Simulation summary

formula	symmetry	system	method	remark	calculated band gap Eg [eV]	measured
SbNbO4	C2/c	-	HSE06	-	3.09	SbNbO4 (Pna21): band gap 3.12 eV (powder)
Ag3In2Sn2	I4mm	-1% (001) biaxial strain	SCAN	-	0.00	-
Y4Pt4Ga	C2/m	-	HSE03	-	0.00	-
Nb3Cr2Mo3	Immm	-	HSE06	-	0.00	-
CaNaAuGeS4	C2	-4.5% biaxial strain in the (010) plane	GLLB-SC	-	3.03	-
Ti3CrC4	Cmmm	-	HSE06	-	0.00	-
ZnMn2SnO6	R3	FM state	GW (G₀W₀@r²SCAN)	-	0.76	-
NbCo2	P63/mmc	-4.5% (10-10) biaxial strain	HSE06	doubtful: the cell isn't fully relaxed	0.00	unstrained NbCo2 (MgCu2 type, Fd-3m): band gap 0 eV (a metal, no gap)